Calculated properties

glassy InGaZnO4, O atom (bonded to 2 In, 1 Ga and 1 Zn; 3.67 Å from the defect) at an O vacancy (charge 0; the missing O was bonded to 1 In, 1 Ga and 1 Zn; nearest metals In at 1.8 Å, Zn at 1.9 Å, Ga at 2.3 Å, In at 2.9 Å and In at 3.5 Å) by HSE06 on r2SCAN geometries (remark: such values missed their lab check; a learned potential made the glass) → ¹⁷O QCC (C_Q) 2.06 MHz